{"formula": "clean W(110) surface", "case": "reaction C8H20NSi* → CH2* + C7H18NSi* at a full inhibitor layer of butyl(dimethylamino)dimethylsilane (bound by SiMe2(nBu)(NMe2) → SiC8H20N* + ½ H2; 2.0 per nm²), 1.48 nm² supercell", "xc": "transition-state theory on r2SCAN+rVV10", "remark": "this method missed its lab check on layers' densities and losses; with estimated vibrations", "Arrhenius activation energy E_a,f of the forward step, T = 250 °C [eV]": 0.13, "common logarithm of the preexponential factor (in s⁻¹) of the forward rate constant at 250 °C": 12.8, "250 °C rate constant in the forward direction, as log10(k/s⁻¹)": 11.5, "base-10 logarithm of the per-site forward rate in s⁻¹ at 250 °C, assuming no reverse reaction": 11.5}
{"formula": "clean Mo(110) surface", "case": "reaction C6H13S* → C6H13* + S* at a full inhibitor layer of hexanethiol (bound by HexSH → C6H13S* + ½ H2; 5.9 per nm²), 1.54 nm² supercell", "xc": "transition-state theory on optB88-vdW//r2SCAN+rVV10", "remark": "r2SCAN+rVV10 missed its lab check on layers' densities and losses; with estimated vibrations", "Arrhenius activation energy E_a,f of the forward step, T = 250 °C [eV]": 0.71, "250 °C rate constant in the forward direction, as log10(k/s⁻¹)": 6.6, "base-10 logarithm of the per-site forward rate in s⁻¹ at 250 °C, assuming no reverse reaction": 6.6}